DFT results

r2SCAN meta-GGA predicts that rhombohedral MoCr3Nb2 in R-3m, no. 166 has a computed band gap Eg of 0.00 eV.
r2SCAN meta-GGA predicts that rhombohedral AlScGa3InN6 in R3, no. 146 has an electron effective mass of 0.21 m_0.
r2SCAN meta-GGA gives a Cd_Ag center in rhombohedral Zn2AgMg4Sr in R-3m, no. 166 (25% Cd substitution) a density of electronic states g(E) within roughly 0.4 eV on either side of the Fermi level of 0.387 states/eV per atom.
GGA-PBEsol predicts that Pd3Au3Ag3In4Sn2 in R3 has a ΔHf of -0.22 eV/atom.
GGA-PBEsol predicts that orthorhombic Fe3B4 in Immm, no. 71 has a magnetic moment per atom of 0.49 μ_B/atom.
GGA-PBEsol gives a Mg_Zn center (9-fold site) in monoclinic Al7Zn4Y3 in C2/m, no. 12 (sublattice concentration 1/12) a density of electronic states g(E) within roughly 0.4 eV on either side of the Fermi level of 0.362 states/eV per atom.
HSE06 hybrid DFT gives monoclinic Cd2Ag3CuSi2Te8 in C2, no. 5 a density of 5.696 g/cm^3, a ⟨dNN⟩ of 2.623 Å, a lattice parameter a of 8.880 Å, a lattice parameter b of 12.48 Å, a unit-cell parameter c of 8.888 Å and a β (conventional cell) of 90.01 °.
r2SCAN+D3(BJ)-ATM predicts that the triclinic CdGe2O5 (100) surface in P-1, no. 2 (slab thickness = 9.7 Å) has a computed band gap Eg of 2.15 eV.
GGA-PBEsol gives an In_Zn center (site 2 of 2) in monoclinic ZnBeTe2 in Cm, no. 8 (sublattice concentration 1/8) (remark: doubtful: it relaxed to a cell whose proportions differ from the given one's by over 8%) a ΔE_sub of 1.50 eV.
r2SCAN meta-GGA gives the (10-10) surface of In3Se in R-3m (3.4 Å film) a surface energy per unit area of 0.35 J/m^2.
HISS gives the tetragonal TiZr2Mg (110) surface in P4/mmm, no. 123 (slab thickness = 4.3 Å) a computed band gap Eg of 0.00 eV.
SevenNet-l3i5 (machine-learned potential) predicts that orthorhombic InB3P2As2 in Amm2, no. 38 has a Hill shear modulus of 35.44 GPa, a Young's modulus (Voigt–Reuss–Hill average) of 95.75 GPa, a Hill-averaged Poisson ratio of 0.351 and an empirical Vickers hardness estimate of 5.352 GPa.